First-principles data

In2AlGa2As4Bi (space group C2221) | DFT-HSE06 (remark: doubtful: it includes the strain energy of another functional's geometry) | In2Al3As4Bi–In2Ga3As4Bi mixing energy (I-4m2 endmembers as reference) 7.793 meV atom⁻¹